First-principles data

* Cu4In3Sn [Pmm2], neutral In-on-Sn antisite, 32-atom cell: r2SCAN mean outward shift of the defect site's first shell of neighbours 0.018 Å, largest shift of a host atom 0.031 Å
* ScNi4Au [F-43m], neutral Sc vacancy, 24-atom cell: BEEF-vdW density of states within about 0.4 eV of the Fermi level 1.239 states/eV per atom
* LaY₅Bi₆ [C2/m]: PBEsol volume 31 Å³/atom
* Pt2MgGa2 [Cm]: HSE12s+SOC (remark: doubtful: it includes the strain energy of another functional's geometry) energy of mixing from Pt2Mg3 and Pt2Ga3 in the P-3m1 structure -52.10 meV/atom
* BaCaHgBi₂ [Cmc2₁]: r2SCAN energy of formation -0.9 eV/atom
* TiWN [I41md], (110) surface, 6.0 Å film: HSE06 density of states within about 0.2 eV of the Fermi level 0.531 states/eV per atom
* TiTaCu(1 0 0) surface [P4/nmm], 4.8 Å thick layer: EAM (force field) surface energy 1.9 J/m2
* Ta₅CN₄ [P6̄m2]: HSE06 density of states within about 0.4 eV of the Fermi level 0.214 states/eV per atom, shear modulus (Hill average) 260.4 GPa, Young's modulus (Hill average) 628.5 GPa, elastic constant C11 696.3 GPa, elastic constant C12 197.3 GPa, elastic constant C13 133.3 GPa
* IrCo₇(112̄0) surface [R3̄m], 3.8 Å thick layer: r2SCAN (remark: doubtful: the cell isn't fully relaxed) density of states within about 0.2 eV of the Fermi level 0.976 states/eV per atom, spin polarisation near the Fermi level -67.56 %, largest spin moment on one atom 2.149 μB
* YbIn₃ [Pm3̄m]: HISS density of states within about 0.2 eV of the Fermi level 0.312 states/eV per atom, mean Fermi velocity 11.64 10⁵ m/s
* rhombohedral Y₂Fe₁₇N₃ [R3̄m], neutral Fe vacancy (V_Fe) (site 2 of 4), simulation box of 44 atoms: HSE06 net spin moment of the cell 94.03 μB, largest spin moment on one atom 3.235 μB
* Mo8Cr [I4/mmm], (100) surface, 9.3 Å film: HSEsol computed band gap 0.0 eV
* Ge₃BiGaTe₆ [Cm], neutral Ge vacancy (V_Ge) (site 2 of 3), vs. pure elements, 33 atoms/cell: rVV10 defect formation energy 1.1 eV
* Ba₂GaNbO₆ [P4/mmm], neutral Ba vacancy (V_Ba), vs. pure elements, 30 atoms/cell: r2SCAN defect formation energy 9.4 eV
* β-RbCrCl₃(1 0 0) surface, 18.0 Å thick layer: r2SCAN (remark: not the ground state) largest spin moment on one atom 3.594 μB
* Ga₂Al₂PAs₃ [Pmm2], neutral H interstitial (Hᵢ), simulation box of 32 atoms: r2SCAN+D3(BJ)-ATM net spin moment of the cell 0.979 μB, largest spin moment on one atom 0.080 μB
* LaIr₂SnSb(1 0 0) surface [P4/nmm], 8.8 Å thick layer: rev-vdW-DF2 density of states within about 0.2 eV of the Fermi level 0.648 states/eV per atom
* GaAl3As3Bi [R3m]: r2SCAN mean electron mass 0.11 m_e
* Ac₂MnO₂Se₂ [P1̄]: r2SCAN largest spin moment on one atom 4.140 μB
* ordered Ge₀.₁₂₅Si₀.₈₇₅ [R3m], neutral Si vacancy (V_Si) (site 7 of 14), 48-site supercell, μ_Ge at the Ge-rich limit: r2SCAN+SOC (remark: doubtful: it includes the strain energy of another functional's geometry) defect formation energy 3.2 eV
* SrVSbO₆ [Cm]: PBEsol mean electronic relative permittivity 4.605, long-wavelength refractive index (mean over directions) 2.146
* ordered In₀.₂₅Al₀.₇₅As [P3m1], neutral Al vacancy (V_Al) (site 3 of 3), simulation box of 32 atoms: LDA (remark: doubtful: the moment doesn't fit the electron count, so bands are partly filled on this k-mesh) net spin moment of the cell 0.694 μB, largest spin moment on one atom 0.071 μB
* Na5GaGe2 [P21/m], Pb substituting for Ga, 1 in 4: PBEsol substitution energy 0.9 eV
* PdAl [P213], Ir substituting for Al, 1 in 16: PBEsol substitution energy 2.8 eV
* minium (Pb₃O₄), Au on the Pb site (Au_Pb) (3-fold site), 1 of 12 replaced: r2SCAN+rVV10 computed widest gap near the Fermi level 1.138 eV, computed gap between filled and empty levels 0.000 eV; vs experiment: undoped Pb3O4 (red lead, P42/mbc): band gap 2.14 eV
* Sc₂Ag₃Ga₂ [C2/m]: r2SCAN density of states within about 0.4 eV of the Fermi level 0.512 states/eV per atom
* IrNiCu₂ [P4mm]: PBEsol (remark: without LO-TO splitting) top optical phonon 270 cm-1
* TiNbMo [P3m1]: r2SCAN+D3(BJ)-ATM+SOC density of states within about 0.2 eV of the Fermi level 1.107 states/eV per atom, mean Fermi velocity 3.385 10⁵ m/s
* Hf₄CoAg(1 1 0) surface [P4/mmm], 4.5 Å thick layer: HSE06 density of states within about 0.2 eV of the Fermi level 0.546 states/eV per atom, spin polarisation near the Fermi level 29.04 %, largest spin moment on one atom 1.548 μB
* Hf₂Ge₃SiN₈ [Cm], In on the Ge site (In_Ge) (3-fold site), 1 of 6 replaced: HSE06 (remark: doubtful: it includes the strain energy of another functional's geometry) substitution energy 2.0 eV
* Cu₆Zn [R3̄], Li on the Zn site (Li_Zn), 1 of 4 replaced: HSE06 substitution energy 0.2 eV
* InAl5As5Sb [Cm], neutral Al vacancy (site 4 of 5), 36-atom cell, from the pure elements: PET-OMat-S (machine-learned potential) defect formation energy 3.1 eV